First-principles data

With transition-state theory on rev-vdW-DF2//r2SCAN+rVV10, we obtain for bis(cyclopentadienyl)dimethylhafnium adsorbed on a full inhibitor layer of acetic acid (bound by AcOH → C2H3O2* + ½ H2; 7.6 per nm²), less one molecule per cell, on bare Ru(0001) surface (in-plane cell area 1.57 nm², pressure of the gas 10 Pa) (remark: not checked against measurements; with estimated vibrations) a log10 of the equilibrium fractional coverage by the intact molecule, ignoring reactions (250 °C) of -10.8.
Calculations on the reaction C8H18O3P* + H2 → OctPO3H2 + H* at a full inhibitor layer of octylphosphonic acid (bound by OctPO3H2 + OH* → PC8H18O3* + H2O; 4.1 per nm²) on non-crystalline SiO₂ with 4.1 surface OH groups per square nanometer (lateral cell area: 1.45 nm²) with optB88-vdW//r2SCAN+rVV10 (remark: r2SCAN+rVV10 missed its lab check on layers' densities and losses; one patch of a glass that a learned potential made; the reference surface relaxed to a lower form; the slab has a lower form) yield an activation barrier (from the adsorbed state) of 1.57 eV, a transition-state energy (relative to the separated reactants) of 1.48 eV, a reaction energy (from the separated reactants to the adsorbed products) of 0.77 eV, a reaction energy (from the separated reactants to the separated products) of 2.46 eV and a desorption energy of the gaseous product of 1.69 eV.
With transition-state theory on optB88-vdW//r2SCAN+rVV10, we obtain for the reaction Mo(NtBu)2(NMe2)* + H2 → MoH(NtBu)(NHtBu)(NMe2)* on amorphous WO3 with 4.1 OH per nm² (a model of tungsten's native oxide), carrying the product of O-H* + Mo(NtBu)2(NMe2)2 → O-Mo(NtBu)2(NMe2)* + HNMe2 (in-plane cell area 1.46 nm², pressure of the gas 10 Pa) (remark: not checked against measurements; one patch of a glass that a learned potential made; the precursor's own reaction is doubtful; the product can fall back, so it assumes a further step that takes 1 s; with estimated vibrations) a log10 of the net rate per site in s⁻¹, ignoring competing reactions (150 °C) of -16.3, a log10 of the net rate per site in s⁻¹, ignoring competing reactions (250 °C) of -12.7, a log10 of the net rate per site in s⁻¹, ignoring competing reactions (350 °C) of -11.5 and a log10 of the net rate per site in s⁻¹, ignoring competing reactions (450 °C) of -11.5.
With rev-vdW-DF2//r2SCAN+rVV10, we obtain for the reaction Ru(dmbd)(CO)3 → RuC9H10O3* (in which the surface's O-H bond parts; Ru(dmbd)(CO)3 = tricarbonyl(2,3-dimethylbutadiene)ruthenium) on OH-terminated wurtzite ZnO(0001) with a bridging hydroxyl density of 5.6 nm⁻² (lateral cell area: 1.08 nm²) (remark: r2SCAN+rVV10 missed its lab check on barriers; a lower, reacted state exists; the polar slab has an unscreened field) an activation barrier (from the adsorbed state) of 0.56 eV.
With r2SCAN+rVV10, we obtain for the reaction AlHMe2 → C2H6Al* + H* (by C-H scission, on the surface's metal atoms; AlHMe2 = hydridodimethylaluminium) at a full inhibitor layer of aniline (bound by aniline → C6H6N* + ½ H2; 4.5 per nm²) on bare TiN(100) (1.78 nm² cell) (remark: not checked against measurements; an unconfirmed saddle) a transition-state energy (relative to the separated reactants) of 1.76 eV, an activation barrier (from the adsorbed state) of 2.35 eV and a shift of the transition-state energy by the inhibitor (inhibited less uninhibited surface, each at its best site) of 2.49 eV.
With transition-state theory on r2SCAN+rVV10, we obtain for trichloro(cyclopentadienyl)hafnium adsorbed on a full inhibitor layer of butanethiol (bound by BuSH → C4H9S* + ½ H2; 6.1 per nm²), less one molecule per cell, on bare W(110) surface (lateral cell area: 1.48 nm²) (remark: not checked against measurements; the reference layer relaxed to a lower form; with estimated vibrations) a log10 of the rate constant of molecular desorption in s⁻¹ (150 °C) of 12.6.
With r2SCAN+rVV10, we obtain for tetrakis(dimethylamido)hafnium adsorbed on a full inhibitor layer of HCOOH (bound by HCOOH + OH* → CHO2* + H2O; 6.7 per nm²) on amorphous HfO2 with 6.7 OH per nm² (1.19 nm² cell) (remark: not checked against measurements; one patch of a glass that a learned potential made) a molecular adsorption energy (negative if bound) of -1.28 eV.
With r2SCAN+rVV10, we obtain for the reaction MoO2Cl2 → MoOCl2* + O* on bare NiSi(010), in the setting Pnma, whose b is the shortest axis (1.13 nm² cell) (remark: not checked against measurements; other bonds change too; the slab has a lower form) a reaction energy (from the separated reactants to the adsorbed products) of -2.79 eV.
Calculations on the reaction Hf(NEtMe)4 → Hf(NEtMe)3* + NEtMe* (Hf(NEtMe)4 = tetrakis(ethylmethylamido)hafnium) on non-crystalline InGaZnO₄ with 6.9 surface OH groups per square nanometer (in-plane cell area 2.33 nm², pressure of the gas 10 Pa) with transition-state theory on r2SCAN+rVV10 (remark: this method missed its lab check on sticking probabilities; a higher saddle may lie on the way; a lower path may exist; includes a rearrangement of the surface; one patch of a glass that a learned potential made; the adsorbed molecule has a nearly broken bond; the product can fall back, so it assumes a further step that takes 1 s; the slab has a lower form; with estimated vibrations) yield a log10 of the net rate per site in s⁻¹, ignoring competing reactions (150 °C) of -9.3, a log10 of the net rate per site in s⁻¹, ignoring competing reactions (250 °C) of -7.6, a log10 of the net rate per site in s⁻¹, ignoring competing reactions (350 °C) of -6.4 and a log10 of the net rate per site in s⁻¹, ignoring competing reactions (450 °C) of -6.6.
With r2SCAN+rVV10, we obtain for MoF6 adsorbed on a full inhibitor layer of ethanol (bound by EtOH → C2H5O* + ½ H2; 5.9 per nm²), less one molecule per cell, on bare Mo(110) (1.54 nm² cell) (remark: the inhibitors move aside, over an unknown barrier; the reference layer relaxed to a lower form) a shortest distance from the molecule's F to the surface's Mo of 2.13 Å, a height of the precursor's Mo above the undisturbed layer's top heavy atom of -0.4 Å and a net Bader charge of the adsorbed molecule of -1.94 e.
With transition-state theory on HSE06-D3(BJ)//r2SCAN+rVV10, we obtain for the reaction MoCl5 → MoCl4* + Cl* at a full inhibitor layer of benzoic acid (bound by PhCOOH + OH* → C7H5O2* + H2O; 4.5 per nm²) on non-crystalline Al₂O₃ with 7.2 surface OH groups per square nanometer (in-plane cell area 1.11 nm², pressure of the gas 10 Pa) (remark: not checked against measurements; from a constrained structure, not a true saddle; its electronic state is in doubt; one patch of a glass that a learned potential made; the slab has a lower form; with estimated vibrations) a log10 of the rate constant of the reaction from the adsorbed state in s⁻¹ (400 °C) of -24.5.
Calculations on the reaction C5H9O2* → C5H9O* + O* at a full inhibitor layer of pivalic acid (bound by tBuCOOH → C5H9O2* + ½ H2; 3.4 per nm²) on bare Cu(111) surface (lateral cell area: 1.48 nm²) with rev-vdW-DF2//r2SCAN+rVV10 (remark: r2SCAN+rVV10 missed its lab check on layers' densities and losses; other bonds change too; the products may lie far above their lowest places) yield a reaction energy (to the adsorbed products) of 1.62 eV.